{"compound": "Ni2GeSi", "space_group": "No. 25", "system": "(110) facet, thickness t = 4.6 Å", "method": "PW91", "remark": "doubtful: it includes the strain energy of another functional's geometry", "surface energy [J/m2]": 0.8}
{"compound": "Ga2Al3P2As3", "space_group": "No. 44", "system": "(100) facet, thickness t = 8.0 Å", "method": "DFT (PBEsol)", "remark": "doubtful: it includes the strain energy of another functional's geometry", "surface energy [J/m2]": 0.9}
{"compound": "CoNi2Si6", "space_group": "P-3m1", "system": "(11-20) surface, 3.8 Å film", "method": "DFT (PBE)", "surface energy [J/m2]": 1.4}
{"compound": "C49-titanium disilicide", "system": "(100) facet, thickness t = 5.3 Å", "method": "r2SCAN meta-GGA", "remark": "doubtful: it includes the strain energy of another functional's geometry", "surface energy [J/m2]": 2.2}
{"compound": "PtAuSn2", "space_group": "No. 164", "system": "(11-20) facet, thickness t = 4.3 Å", "method": "DFT (PBE)", "surface energy [J/m2]": 0.5}
{"compound": "C3Si", "space_group": "No. 160", "system": "(11-20) facet, thickness t = 5.7 Å", "method": "PW91", "remark": "doubtful: it includes the strain energy of another functional's geometry", "surface energy [J/m2]": 1.5}
{"compound": "TiW", "space_group": "No. 65", "system": "(100) facet, thickness t = 7.8 Å", "method": "r2SCAN+SOC", "remark": "doubtful: it includes the strain energy of another functional's geometry", "surface energy [J/m2]": 2.8}
{"compound": "B31 nickel monosilicide", "system": "(100) facet, thickness t = 10.3 Å", "method": "DFT (PBEsol)", "surface energy [J/m2]": 2.4}